Computed values

C2Cl16Si6 (P-1, no. 2), at 1.5 GPa | rVV10 | computed band gap Eg: 4.15 eV
MoS2 (P-6m2), -1.5% biaxial strain in the (0001) plane | DD-RSH-CAM | computed band gap Eg: 1.75 eV
MgSnF6 (Fm-3m) | revPBE0 | computed band gap Eg: 8.37 eV
MnN2Se2 (P-3m1, no. 164) | vdW-DF2 | computed band gap Eg: 0.00 eV
Mg2HfPb (P4/mmm, no. 123), +4.5% shear strain between [100] and [001] | HISS | computed band gap Eg: 0.00 eV
AgCd2InSe4 (Cm) | M11 | computed band gap Eg: 5.23 eV
PdAgBr6 (C2/m, no. 12), +1.5% biaxial strain in the (001) plane, other dimensions held | rev-vdW-DF2 | computed band gap Eg: 0.00 eV
Ti2Zr2O (P4/mmm, no. 123), on the lattice of Hf2Zr2O | HSE06 | computed band gap Eg: 0.00 eV
WMo2Se4Te2 (P3m1) | HSEsol | computed band gap Eg: 0.93 eV
Pd3PtNi6 (Cm, no. 8), Cm order with 36% unlike pairs | HISS | computed band gap Eg: 0.00 eV
AgSe (I4/m, no. 87), +2.4% uniaxial strain along [001] | PBEsol | computed band gap Eg: 0.00 eV
Sc2GeSe (C2/c) | PBEsol | computed band gap Eg: 0.00 eV